DFT results

| Formula | System | Theory | Remark | Result |
|---|---|---|---|---|
| TiN(001)/a-HfO2/TiN(001) stack with 5.2 extra O atoms per nm² | Cl on N's site (in the electrode's outer plane; nearest its centre are Cl at 0.0 Å, Ti at 2.4 Å and Ti at 2.4 Å) in a stack | PBEsol on r2SCAN geometries | atoms' shifts narrowly missed their lab check; one small model of the interface; the stack has a lower, rebuilt form; includes a wider rearrangement of the stack; atoms move off their sites | defect-induced ΔE_B(Ti 2p) (initial state, one atom 2.4 Å from the defect center, lower of 2 distinct values there) -0.12 eV; defect-induced initial-state Ti 2p binding-energy shift for one atom 2.4 Å from the defect center (higher-valued of 2 site types at that distance) 0.11 eV; defect-induced ΔE_B(Ti 2p) (initial state, one atom 2.5 Å from the defect center, lower of 2 distinct values there) -0.16 eV; defect-induced initial-state Ti 2p binding-energy shift for one atom 2.5 Å from the defect center (higher-valued of 2 site types at that distance) -0.05 eV; defect-induced initial-state O 1s binding-energy shift for one atom 2.8 Å from the defect center (3rd highest value among 3 site types at that distance) 0.19 eV; initial-state O 1s core-level shift (CLS) in binding energy due to the defect for a single atom at 2.8 Å from its centre (2nd highest in value of 3 inequivalent sites there) 0.29 eV |
| TiN(111)/orthorhombic Hf0.5Zr0.5O2/TiN(111) stack with 5.6 additional O atoms per nm² | Al on N's site (in the electrode's outer plane that the polarization points towards; nearest its centre are Al at 0.0 Å, O at 1.9 Å and N at 1.9 Å) in a stack | PBEsol on r2SCAN geometries | atoms' shifts narrowly missed their lab check; one small model of the interface; the oxide has a head-to-head domain wall; includes a wider rearrangement of the stack; atoms move off their sites | initial-state Ti 2p binding-energy shift caused by the defect (mean over 2 atoms 3.1 Å from the defect's centre, the 2nd highest in value of 3 sorts there) -0.03 eV; initial-state Ti 2p core-level shift (CLS) in binding energy due to the defect for a single atom at 3.1 Å from its centre (highest in value of 3 inequivalent sites there) 0.08 eV; initial-state contribution to the defect-induced Hf 4f binding-energy shift of an atom 3.3 Å from the defect's center -0.25 eV |
| amorphous ZrO2 between TiN(001) electrodes with 5.2 more O per nm² | interstitial O (1.7 Å into the amorphous ZrO2 from the electrode's outer plane; nearest its centre are O at 0.0 Å, Ti at 1.9 Å and Zr at 2.0 Å) in a stack | PBEsol on r2SCAN geometries | atoms' shifts narrowly missed their lab check; one small model of the interface; includes a wider rearrangement of the stack; atoms move off their sites | initial-state contribution to the defect-induced Ti 2p binding-energy shift of an atom 1.9 Å from the defect's center 0.29 eV; initial-state contribution to the defect-induced Zr 3d binding-energy shift of an atom 2.0 Å from the defect's center -0.48 eV; initial-state contribution to the defect-induced Ti 2p binding-energy shift of an atom 2.1 Å from the defect's center 0.30 eV; initial-state contribution to the defect-induced N 1s binding-energy shift of an atom 2.4 Å from the defect's center -0.18 eV; defect-induced ΔE_B(O 1s) (initial state, one atom 2.5 Å from the defect center, lower of 2 distinct values there) -0.30 eV; defect-induced initial-state O 1s binding-energy shift for one atom 2.5 Å from the defect center (higher-valued of 2 site types at that distance) -0.09 eV |
| amorphous HfO2 and amorphous SiO2 between TiN(001) electrodes with 1.7 more O per nm² | interstitial F (1.8 Å into the amorphous HfO2 from the electrode's outer plane; nearest its centre are F at 0.0 Å, Ti at 2.0 Å and Hf at 2.1 Å) in a stack | PBEsol on r2SCAN geometries | atoms' shifts narrowly missed their lab check; one small model of the interface; includes a wider rearrangement of the stack | initial-state contribution to the defect-induced Ti 2p binding-energy shift of an atom 3.3 Å from the defect's center 0.06 eV; initial-state contribution to the defect-induced Hf 4f binding-energy shift of an atom 3.3 Å from the defect's center 0.00 eV; initial-state contribution to the defect-induced O 1s binding-energy shift of an atom 3.3 Å from the defect's center -0.34 eV |
| TiN(001)/a-SiO2/TiN(001) stack with 1.7 extra O atoms per nm² | interstitial O (2.0 Å into the amorphous SiO2 from the electrode's outer plane; nearest its centre are O at 0.0 Å, Si at 1.7 Å and Ti at 1.8 Å) in a stack | PBEsol on r2SCAN geometries | atoms' shifts narrowly missed their lab check; one small model of the interface | initial-state contribution to the defect-induced Ti 2p binding-energy shift of an atom 3.5 Å from the defect's center -0.26 eV; initial-state contribution to the defect-induced O 1s binding-energy shift of an atom 3.6 Å from the defect's center -0.86 eV; initial-state contribution to the defect-induced Ti 2p binding-energy shift of an atom 3.8 Å from the defect's center -0.05 eV; initial-state contribution to the defect-induced Si 2p binding-energy shift of an atom 4.0 Å from the defect's center -0.43 eV |
| Ti3AlC(001)/a-HfO2/Ti3AlC(001) MIM structure | O vacancy (1.8 Å into the amorphous HfO2 from the electrode's outer plane; nearest its centre are Al at 1.7 Å, Hf at 2.1 Å and Hf at 2.2 Å) in a stack | PBEsol on r2SCAN geometries | atoms' shifts narrowly missed their lab check; one small model of the interface; the stack's own moments are left out | initial-state contribution to the defect-induced Ti 2p binding-energy shift of an atom 2.9 Å from the defect's center 0.01 eV; initial-state contribution to the defect-induced O 1s binding-energy shift of an atom 3.1 Å from the defect's center 0.04 eV; defect-induced ΔE_B(O 1s) (initial state, one atom 3.2 Å from the defect center, lower of 2 distinct values there) -0.04 eV; defect-induced initial-state O 1s binding-energy shift for one atom 3.2 Å from the defect center (higher-valued of 2 site types at that distance) 0.07 eV; initial-state contribution to the defect-induced O 1s binding-energy shift of an atom 3.3 Å from the defect's center -0.02 eV; initial-state contribution to the defect-induced Ti 2p binding-energy shift of an atom 3.4 Å from the defect's center 0.02 eV |